Task: estimate the r2SCAN+D4 result for TeS7Cl2 [Cm].
Answer: net magnetic moment μ 0.00 μB per atom

Task: estimate the r2SCAN+U result for GdCrF₆ [Fm3̄m, no. 225].
Answer: net magnetic moment μ 0.50 μB per atom

Task: estimate the r2SCAN+rVV10 result for ordered InBr₀.₅Cl₀.₅ [Amm2, no. 38].
Answer: net magnetic moment μ 0.00 μB per atom

Q: What does r2SCAN+U give for InCr(BO₃)₂ [R3̄, no. 148] (remark: the magnetic order is undecided)?
A: The net magnetic moment μ is 0.30 μB per atom.

Task: estimate the r²SCAN result for Zr2AgIn [P4/mmm].
Answer: net magnetic moment μ 0.00 μB per atom

Task: estimate the r²SCAN result for Ba2Ni3O5 [I-4m2].
Answer: net magnetic moment μ 0.00 μB per atom

Task: estimate the r²SCAN result for Na₂ZnO₂ [P2₁/c, no. 14].
Answer: net magnetic moment μ 0.00 μB per atom

Q: What does r²SCAN give for RbPaS₃ [Pnma, no. 62]?
A: The net magnetic moment μ is 0.00 μB per atom.

Q: What does r²SCAN give for SrZn₂ [I4₁/amd, no. 141]?
A: The net magnetic moment μ is 0.00 μB per atom.

Q: What does r2SCAN+rVV10 give for Tl2PbF4 [P4/nmm]?
A: The net magnetic moment μ is 0.00 μB per atom.

Q: What does HSEsol give for Rb₂PdAs₂ [Cmcm, no. 63]?
A: The net magnetic moment μ is 0.00 μB per atom.

Task: estimate the r2SCAN+U result for NiTe6O13 [R-3].
Answer: net magnetic moment μ 0.00 μB per atom